Simulation summary

Formula & System & Functional & Remark & Result \\
\hline
single Zr atom on free-standing monolayer 1H-MoSe2 with a V_MoSe6 vacancy complex (one Mo and its six Se neighbours missing) & at the site of strongest binding & r2SCAN+rVV10 & - & distance from the sheet's mid-plane 0.00 Å; Bader charge of Zr 1.66 e; Hirshfeld moment of Zr 0.00 μB; net spin moment 0.0 μB; shortest Zr-Se distance 2.64 Å; shortest Zr-Mo distance 2.87 Å \\
one Ar atom on free-standing graphene with a divacancy whose 4 rim atoms each carry one H & in its physisorption well & r2SCAN+rVV10 & - & distance from the sheet's mid-plane 2.82 Å; lateral distance from the defect's centre 1.91 Å; Bader charge of Ar 0.00 e; shortest distance from the guest Ar to the sheet's C 3.48 Å; shortest distance from the guest Ar to the sheet's H 3.17 Å; largest displacement of an atom of the sheet 0.01 Å \\
lone Cl atom on free-standing monolayer h-BN with one B vacancy whose 3 bordering atoms are exchanged for O & activated complex for permeation & r2SCAN+rVV10 & bonds of the sheet break open & distance from the sheet's mid-plane 0.13 Å; Bader charge of Cl -0.70 e; magnetic moment in the PAW sphere of Cl 0.00 μB; shortest distance from the guest Cl to the sheet's B 1.73 Å; largest displacement of an atom of the sheet 2.89 Å; deformation energy of the sheet 7.05 eV \\
one lead atom on an unsupported 1H-NbS2 monolayer with a pair of sulfur vacancies stacked directly above one another in the two faces & in its adsorbed configuration & rev-vdW-DF2 & the same calculation in r2SCAN+rVV10 missed its lab check & distance from the sheet's mid-plane 2.72 Å \\
one F atom on free-standing graphene with a trivacancy & activated complex for permeation & r2SCAN+rVV10 & - & distance from the sheet's mid-plane 0.01 Å; Bader charge of F -0.69 e; magnetic moment in the PAW sphere of F 0.00 μB; shortest distance from the guest F to the sheet's C 1.32 Å; largest displacement of an atom of the sheet 0.04 Å; deformation energy of the sheet 0.06 eV \\
one Ne atom on free-standing monolayer 1H-MoS2 with a hole of one ring (three Mo and three S columns) & bound by physisorption & r2SCAN+rVV10 & - & distance from the sheet's mid-plane 0.04 Å; lateral distance from the defect's centre 0.11 Å; Bader charge of Ne -0.04 e; shortest distance from the guest Ne to the sheet's Mo 3.54 Å; largest displacement of an atom of the sheet 0.01 Å; net spin moment 0.00 μB \\
single Fe atom on free-standing monolayer 1H-MoSe2 with a V_MoSe6 vacancy complex (one Mo and its six Se neighbours missing) & at the energy maximum along the penetration reaction coordinate & r2SCAN+rVV10 & - & distance from the sheet's mid-plane 0.08 Å; Bader charge of Fe 0.43 e; Hirshfeld moment of Fe 3.37 μB; net spin moment 4 μB; shortest Fe-Se distance 2.43 Å; shortest Fe-Mo distance 2.76 Å \\
single P atom on free-standing 1H-MoS2 (monolayer), two S vacancies, one per face, at the shortest possible distance & activated complex for permeation & r2SCAN+rVV10 & bonds of the sheet break open & distance from the sheet's mid-plane 0.00 Å; Bader charge of P -0.57 e; magnetic moment in the PAW sphere of P 0.05 μB; shortest distance from the guest P to the sheet's Mo 2.20 Å; largest displacement of an atom of the sheet 0.61 Å; deformation energy of the sheet 3.47 eV \\
one Se atom on free-standing monolayer h-BN, four-atom hole around one B (that B and its three neighbours removed) & activated complex for permeation & r2SCAN+rVV10 & bonds of the sheet break open & distance from the sheet's mid-plane 0.01 Å; Bader charge of Se -1.01 e; magnetic moment in the PAW sphere of Se 0.00 μB; shortest distance from the guest Se to the sheet's B 1.87 Å; largest displacement of an atom of the sheet 0.40 Å; deformation energy of the sheet 2.21 eV \\
one Ta atom on unsupported 1H-MoS2 monolayer at 4% biaxial tensile strain with a closest pair of S vacancies split between the two faces & at the energy maximum along the penetration reaction coordinate & r2SCAN+rVV10 & - & distance from the sheet's mid-plane 0.53 Å; Bader charge of Ta 0.84 e; Hirshfeld moment of Ta 0.33 μB; net spin moment 1 μB; shortest Ta-Mo distance 2.49 Å; shortest Ta-S distance 2.62 Å \\
single O atom on free-standing 1H-MoS2 (monolayer), two S vacancies, one per face, at the shortest possible distance & activated complex for permeation & r2SCAN+rVV10 & bonds of the sheet break open & distance from the sheet's mid-plane 0.00 Å; Bader charge of O -1.15 e; magnetic moment in the PAW sphere of O 0.07 μB; shortest distance from the guest O to the sheet's Mo 1.97 Å; largest displacement of an atom of the sheet 0.33 Å; deformation energy of the sheet 1.48 eV \\
single Zr atom on freestanding pristine monolayer InSe & at the site of strongest binding & r2SCAN+rVV10 & a lower state that displaces an atom of the sheet isn't counted & distance from the sheet's mid-plane 0.63 Å; Bader charge of Zr 1.52 e; Hirshfeld moment of Zr 0.00 μB; net spin moment 0.0 μB; shortest Zr-Se distance 2.83 Å; shortest Zr-In distance 2.83 Å \\
single Cd atom on suspended h-BN monolayer with a tetravacancy centred on one N whose 6 edge atoms are substituted by O & at the energy maximum along the penetration reaction coordinate & r2SCAN+rVV10 & - & distance from the sheet's mid-plane 0.03 Å; Bader charge of Cd 0.17 e; Hirshfeld moment of Cd 0.00 μB; net spin moment 0.0 μB; shortest Cd-O distance 2.62 Å; shortest Cd-B distance 2.98 Å \\
single Se atom on free-standing graphene with a divacancy whose 4 edge carbons are substituted by O & in the landing configuration & r2SCAN+rVV10 & - & distance from the sheet's mid-plane 2.13 Å; Bader charge of Se -0.08 e; magnetic moment in the PAW sphere of Se 0.00 μB; shortest distance from the guest Se to the sheet's C 2.06 Å; largest displacement of an atom of the sheet 0.34 Å; net spin moment 0.00 μB \\
V adatom on free-standing 1H-MoTe2 monolayer with a Mo monovacancy & at the site of strongest binding & r2SCAN+rVV10 & - & distance from the sheet's mid-plane 0.00 Å; Bader charge of V 1.10 e; Hirshfeld moment of V 0.80 μB; net spin moment 1 μB; shortest V-Te distance 2.67 Å \\
single Au atom on freestanding pristine monolayer ZrS2 in the 1T phase & at the site of strongest binding & r2SCAN+rVV10 & - & distance from the sheet's mid-plane 2.00 Å; Bader charge of Au 0.08 e; shortest Au-S distance 2.39 Å; shortest Au-Zr distance 2.98 Å \\